Compound & Space group & Case & Method & two-signed S(900 K) [μV/K] \\
\hline
PbSe$_{4}$Sn$_{3}$ & P2$_{1}$/m & temperature: 900, bands: hse06, doping: 19 & Boltzmann transport in two models of scattering (r2SCAN's bands fitted to HSE06's, with spin-orbit coupling) & 0.0 \\